DFT results

- Al₇ScN₈ in Cm, No. 8, Pb incorporated on the Al sublattice, an ordered alloy, on the 2a site with 4 N neighbours at a mean 1.91 Å: DFT (r2SCAN) Pb–N nearest-neighbour bond length for charge +1 2.10 angstrom, magnitude of the Pb displacement from its lattice site for defect charge +1 0.03 angstrom, Pb–N nearest-neighbour bond length for charge -2 2.43 angstrom, magnitude of the Pb displacement from its lattice site for defect charge -2 0.27 angstrom
- amorphous In-Ga-Zn oxide (In:Ga:Zn = 3:2:1), Zn atom (neighbours O at 1.98, 1.98 and 1.99 Å; H at 1.67 Å; nearest metal Zn at 3.15 Å; 1.67 Å from the defect) at an O vacancy with one H 2.4 Å away (charge -1; as H on metal; the missing O was bonded to 1 In, 1 Ga and 2 Zn; the metals nearest to the vacant site are In at 1.7 Å, In at 1.9 Å, Ga at 2.5 Å, In at 2.5 Å and In at 3.4 Å): HSE06 on r²SCAN geometries (remark: such values missed their lab check; a learned potential made the glass; it may ionize in a larger cell; metals trap two of the electrons, and in HSE06 such forms are almost never as stable as charge +1) QCC C_Q for Zn-67 -13.4 MHz, asymmetry ηQ of the quadrupole coupling tensor 0.22
- SnAu in P6₃/mmc, No. 194, NiAs-type structure, in shear on (0001) along [2-1-10], other stresses relaxed: DFT (r2SCAN) stiffness of the softest long-wavelength acoustic mode at a shear strain of 14% 7.1 GPa
- hydroxylated α-Al2O3(0001), with 15.3 bridging OH per nm², Al atom (in C2H6AlO; bonded to O and C, and to 2 O of the surface) of the adsorbed product of the step O-AlMe2* + H2O2 → O-AlMe(OMe)* + H2O (earlier: AlMe3 monomer binds at O-H and loses Me as CH4), coverage 0.73 per nm²: r²SCAN ΔSCF on r²SCAN+rVV10 geometries (remark: its lab check passed, but had no case like this; its calibration, in a metal, may not carry over; the product may have lower forms) binding energy Eb of the aluminum 2p3/2 level with respect to the vacuum level of the surface without adsorbates (calibrated to one measured line) 77.50 eV
- atomic B adlayer on Rh(100), 1.16 nm² cell: r²SCAN+rVV10//rev-vdW-DF2 (remark: the surface itself rearranges; lies above a mixture of thinner and denser layers in rev-vdW-DF2) average formation energy per adsorbate at a coverage of 10.3 nm⁻², relative to gas-phase BH₃ and H₂ -2.10 eV
- Si–N bond cleavage in SiF₃-N(CH₃)₂ (a cluster model of SiCN) by HF in aqueous solution, 3 further explicit waters, etchant at 1 mol/L, associative path: LC-ωPBE-D3(BJ)/SMD//B3LYP-D4 (remark: this method missed its lab check; the change with temperature is unreliable; rough, as its top isn't a saddle; ωB97M-V's Si-N barriers are far below those from measured etch rates) common logarithm of the transition-state theory (TST) rate per bond per second in 1 molar etchant at 80 °C 3.4
- the gas-phase protolysis Ti(N(CH3)2)3Cp + CH3OH → Ti(N(CH3)2)2(CH3O)Cp + HN(CH3)2: transition-state theory with Eckart tunneling on PBE0-D3(BJ)//ωB97X-D3(BJ) (remark: the same calculation in ωB97M-V missed its lab check on rates) base-10 logarithm of the limiting high-pressure rate constant k∞ in cm³ molecule⁻¹ s⁻¹ at 100 °C -19.0, base-10 logarithm of the limiting high-pressure rate constant k∞ in cm³ molecule⁻¹ s⁻¹ at 200 °C -18.4, base-10 logarithm of the limiting high-pressure rate constant k∞ in cm³ molecule⁻¹ s⁻¹ at 300 °C -17.9, base-10 logarithm of the limiting high-pressure rate constant k∞ in cm³ molecule⁻¹ s⁻¹ at 400 °C -17.5
- bare W(110) slab, Cl atom (bonded to Si, and to W of the surface) of intact adsorbed SiH2Cl2, coverage 0.88 per nm²: PBEsol ΔSCF on r²SCAN+rVV10 geometries (remark: its lab check passed, but had no case like this; at best metastable, as a reacted form is lower) Cl 2p3/2 binding energy (referenced to the Fermi level, calibrated to one measured line) 198.95 eV
- amorphous InGaZnO4 of low density (5.24 g/cm³), Zn atom (bonded to 3 O; 2.48 Å from the defect) at interstitial H (charge +1; as a hydroxyl; nearest metals Zn at 2.5 Å, Zn at 2.6 Å, Ga at 3.3 Å, Zn at 3.4 Å and In at 3.4 Å): HSE06 on r²SCAN geometries (remark: such values missed their lab check; a learned potential made the glass; includes a lasting rearrangement of the glass) QCC C_Q for Zn-67 55.7 MHz
- zinc-blende AlAs in F-43m, interstitial H next to interstitial H, charge 0, atom: Al with 4 As at 2.45 to 2.49 Å, 2.3 Å from the defect: PBEsol ΔSCF on r²SCAN geometries (remark: such values missed their lab check, which had only other elements; one k-point can split like atoms by about 0.3 eV) Al 2p binding energy shift with respect to the pristine bulk 0.04 eV
- the reaction H2O2* → OOH* + H* on Ir(111) precovered with 1.9 (EtCp) per nm², 1.61 nm² cell: harmonic transition-state theory on RPBE//rev-vdW-DF2 (remark: the reactant is unbound in this method, so this means little) 200 °C forward rate constant, log10(k/s⁻¹) 9.0, 300 °C forward rate constant, log10(k/s⁻¹) 9.6, 400 °C forward rate constant, log10(k/s⁻¹) 10.1
- clean monoclinic ZrO₂(1̄11) slab, Si atom (bonded to 3 H and Si) of intact adsorbed Si2H6, coverage 0.75 per nm²: r²SCAN ΔSCF on r²SCAN+rVV10 geometries (remark: its lab check passed, but had no case like this; at best metastable, as a reacted form is lower) binding energy Eb of the silicon 2p3/2 level with respect to the vacuum level of the surface without adsorbates (calibrated to one measured line) 104.68 eV
- MoSi₂ in P6₂22, No. 180, C40 structure, in shear on (0001) along [-12-10], other stresses relaxed: RPBE (remark: treated as a metal, though r2SCAN gives it a small gap) true shear stress τ at γ = 19.2% 22.8 GPa, true shear stress τ at γ = 20.1% 23.2 GPa, true shear stress τ at γ = 21% 23.0 GPa, true shear stress τ at γ = 21.4% 21.2 GPa, true shear stress τ at γ = 21.9% 14.2 GPa, true shear stress τ at γ = 22.8% 11.9 GPa
- adsorbed Al(iPr-amd)(CH₃)₂ on Ni₂Al₃(101̄1) with Al termination, iPr-amd: N,N'-diisopropylacetamidinate: detailed balance with unit sticking on rev-vdW-DF2 (remark: this method missed its lab check on binding energies; some starts fell apart, so it may be short-lived) common logarithm of the desorption rate coefficient k_des in s⁻¹ at 200 °C 3.7, common logarithm of the desorption rate coefficient k_des in s⁻¹ at 300 °C 6.8, common logarithm of the desorption rate coefficient k_des in s⁻¹ at 400 °C 9.0
- MoOCl₃(a) → MoOCl₂(a) + Cl(a) on the Mo(110) surface with a preadsorbed silicon density of 10.7 atoms/nm², 1.12 nm² cell: rev-vdW-DF2 (remark: this method missed its lab check on clean surfaces' barriers; the surface itself rearranges) barrier height from the adsorbed reactant to the transition state 0.25 eV
- TaN in P6̄2m, No. 189, ε-phase structure, in shear on (01-10) along [0001], other stresses relaxed: DFT (r2SCAN) (remark: past the first instability in r2SCAN) volume strain εV under 21% applied shear strain 3.3 %, volume strain εV under 24.5% applied shear strain 4.3 %, volume strain εV under 28% applied shear strain 5.3 %, volume strain εV under 31.5% applied shear strain 6.1 %
- In-Ga-O in the amorphous phase (In:Ga at. ratio 2:1), O atom (bonded to 1 In and 2 Ga; 2.95 Å from the defect) at an O vacancy holding one H (charge +1; as H on metal; the missing O was bonded to 4 In; nearest metals In at 2.2 Å, In at 2.2 Å, In at 2.5 Å, In at 2.6 Å and Ga at 3.6 Å): DFT (r2SCAN) (remark: not checked against measurements; a learned potential made the glass; without the cell's charged background, about 0.2 eV higher per unit of positive charge; with the core hole its sign may differ) ΔEB(O 1s, initial state) with respect to the pristine-film O average 0.42 eV, initial-state O 1s core-level binding energy shift relative to the same atom in the defect-free structure 0.29 eV
- Al₃Nb in I4/mmm, No. 139, Zn incorporated on the Nb sublattice, rich limits set by the pure elements or spontaneous vacancies, ignoring other compounds: DFT (r2SCAN) (remark: not checked against measurements) dissolution energy of Zn from bulk Zn (Nb-rich) 3.25 eV, dissolution energy of Zn from bulk Zn (Al-rich) 1.32 eV
- amorphous In-Zn oxide (In:Zn = 1:2), O atom (bonded to 2 In and 2 Zn; 3.26 Å from the defect) at an O vacancy holding one H (charge -1; as H on metal; the missing O was bonded to 2 In and 2 Zn; nearest metals In at 1.9 Å, Zn at 2.1 Å, Zn at 2.1 Å, In at 2.2 Å and Zn at 3.5 Å): LAK on r²SCAN geometries (remark: such values missed their lab check; a learned potential made the glass; it may ionize in a larger cell; metals trap two of the electrons, and in HSE06 such forms are almost never as stable as charge +1) C_Q(¹⁷O) 2.10 MHz
- short-circuited Ru(0001)/Hf₀.₅Zr₀.₅O₂(111)/Ru(0001) capacitor with a polar Pca2_1 film, 6 cation planes thick, ordered alloy, hcp Ru strained to fit the film, abrupt single-domain model, polarization counted from cubic fluorite, with Sc in place of all the outermost cations and 1/2 O removed for each outermost cation at its top interface, polarized away from the top interface, at the interface that the polarization points away from: r²SCAN+rVV10 (remark: not checked against measurements; the film reconstructed here) areal number density of film O to electrode Ru contacts 11.0 per nm², shortest O(film)–Ru(electrode) distance 2.04 angstrom, interatomic distance averaged over O(film)···Ru(electrode) contacts 2.18 angstrom, areal number density of film Sc to electrode Ru contacts 30.9 per nm², shortest Sc(film)–Ru(electrode) distance 2.87 angstrom, interatomic distance averaged over Sc(film)···Ru(electrode) contacts 3.34 angstrom
- CH₄ adsorbed on an aluminum-terminated Al₃Ta(110) slab precovered with 17.9 tantalum atoms per nm², 1.4 nm² cell: RPBE//rev-vdW-DF2 (remark: the same calculation in rev-vdW-DF2 missed its lab check on clean surfaces) adsorption energy E_ads (negative = bound) 0.03 eV
- wurtzite AlN in P63mc, Ge on Al's site next to a vacancy of N, charge +1, spin 1/2, about Cs symmetry, nucleus: N with 4 Al at 1.86 to 1.90 Å, 4.77 Å from the atom with the most spin, mean of 2 alike: DD-PBE0 on HSE06 geometries ¹⁴N isotropic hyperfine coupling constant 13.7 MHz, ¹⁴N anisotropic hyperfine constant b (A∥ = a + 2b) 2.11 MHz, CQ(¹⁴N) 0.14 MHz, Voronoi spin population of the atom 0.045 electrons
- a free-standing (0001) film of 7 cation layers cut from α (corundum, R-3c) Al2O3, indexed on a 4.8 × 4.8 × 13.0 Å cell, 2×2 cell, bare, doped with 1 Sc for Al per 78 Å² cell, dopants in the second cation layer: LDA on r²SCAN+rVV10 geometries (remark: not checked against measurements) solution energy (taking up bixbyite Sc2O3 and giving off corundum) 0.817 eV per Sc, Δ(E_vac,near − E_vac,far) on doping (faces near to and far from the dopants) -0.10 eV
- amorphous LaAlO3, reaction Al-O + CH3OH → Al-OCH3 + H-O of one molecule with one Al-O bond, at one 1.75 Å bond picked as typical, with the attacked Al bonded to 4 O, and the leaving O to 2 Al and 2 La at angles of 85°, 121° and 126° to the bond: rev-vdW-DF2 on r²SCAN+rVV10 geometries (remark: barely checked against measurements; a learned potential made the glass; other bonds change too; probably about 0.2 eV too low, to judge by coupled cluster on molecules; the search is unsure in glasses with a metal; includes the molecule's move from another atom, where it may react more easily; the attacked bond doesn't fully break; a higher saddle may lie on the way) activation barrier ΔE‡ referenced to the molecule's most stable precursor state at the bond 0.67 eV
- Ga-Zn-O in the amorphous phase (Ga:Zn at. ratio 2:1), Ga atom (bonded to 4 O; 3.89 Å from the defect) at interstitial H (charge +1; as a hydroxyl; nearest metals Ga at 2.2 Å, Ga at 2.4 Å, Ga at 2.6 Å, Ga at 3.1 Å and Zn at 3.3 Å): DFT (r2SCAN) (remark: not checked against measurements; a learned potential made the glass; without the cell's charged background, about 0.2 eV higher per unit of positive charge; with the core hole its sign may differ) ΔEB(Ga 1s, initial state) with respect to the pristine-film Ga average 0.16 eV, initial-state Ga 1s core-level binding energy shift relative to the same atom in the defect-free structure -0.04 eV
- silanol-terminated SiO₂ (α-cristobalite, (101) face) with 4.9 single ≡Si–OH sites per nm², Si atom (in C6H15O6Si; bonded to 3 O, and to O of the surface) of the adsorbed product of the step O-Si(OEt)3* + O3 → O-Si(OEt)2(OCHMe-OOOH)* (earlier: Si(OEt)4 binds at O-H and loses OEt as EtOH), coverage 0.61 per nm²: r²SCAN+rVV10 (remark: the product may have lower forms) min. Si-O bond distance 1.62 angstrom, d_max(Si–O) 1.64 angstrom, Si(adsorbate)-O(surface) bond distance 1.61 angstrom, perpendicular height above the outermost heavy atom of the adsorbate-free substrate 1.2 angstrom
- a-InGaZnO (In:Ga:Zn = 2:1:3), Zn atom (bonded to 4 O; to 5 O without the defect; 2.47 Å from the defect) at an O vacancy holding two H (charge 0; as two H on metals; the missing O was bonded to 3 In and 1 Zn; nearest metals In at 2.0 Å, In at 2.1 Å, Zn at 2.5 Å, In at 2.6 Å and Zn at 3.2 Å): HSE06 on r²SCAN geometries (remark: such values missed their lab check; a learned potential made the glass) QCC C_Q for Zn-67 21.5 MHz
- the reaction SiH2I2* → SiH2I* + I* on Si-terminated tetragonal WSi2(112) precovered with 4.8 CH3 per nm², 1.24 nm² cell: harmonic transition-state theory on RPBE//rev-vdW-DF2 (remark: the barrier may be too high, as the path starts above the reactants' lowest state; the surface itself rearranges; the layer rearranges into a higher form than its reference, and a lower one may exist) log10 of the reactive uptake coefficient at 300 °C, excluding site blocking by the layer -26.2
- In-Zn-O in the amorphous phase (In:Zn at. ratio 5:1), O atom (neighbours Zn at 1.92 Å (which has 4 O), In at 2.04 Å (4 O), In at 2.07 Å (5 O)), defect-free, quenched sample 4, 1 eV broadening, energy scale calibrated to ZnO's measured peak: r²SCAN with half a core hole (remark: not checked against measurements; a learned potential made the glass) oxygen K-edge photoabsorption cross section at peak 1 of 4 1.19 Mb, peak absorption cross section at the oxygen K edge (2nd peak out of 4) 0.77 Mb, σ_peak (O K-edge XAS, peak 3 of 4) 0.68 Mb, cross section at the 4th of 4 maxima in the O K-edge XANES 0.56 Mb
- C in Fd-3m, Se on C's site, charge +1, spin 1/2, about Cs symmetry, nucleus: C with 4 C at 1.54 to 1.57 Å, 2.93 Å from the atom with the most spin: hybrid DFT (HSE06) principal ¹³C hyperfine coupling constant of smallest magnitude 33.7 MHz, ¹³C hyperfine tensor eigenvalue with the second-largest absolute value 34.3 MHz, A(¹³C) principal value (largest in magnitude) 36.9 MHz, part of the ¹³C hyperfine constant a_iso due to core-electron spin polarization 0.07 MHz
- dissociation of adsorbed SiH₃CH₃ into SiH₂CH₃* and H* on Si-terminated NbSi₂(101̄2) bearing 7.8 CH₃ per nm², 1.53 nm² cell: rev-vdW-DF2 (remark: not checked against measurements; the surface itself rearranges; the layer rearranges into a higher form than its reference, and a lower one may exist; an adsorbed state may be short-lived; may include a further rebuilding of the surface) ΔE_rxn (species adsorbed separately) -0.28 eV
- a 4-atom Ni cluster on Si(111), with one CH3 on each top Si atom, unreacted with the surface: r²SCAN+rVV10 (remark: this method missed its lab check; an atom lies within the surface; the lowest form lies wholly beneath the top layer; the flat form isn't level) relative energy of the upright or heaped isomer with respect to the flat-lying isomer 0.36 eV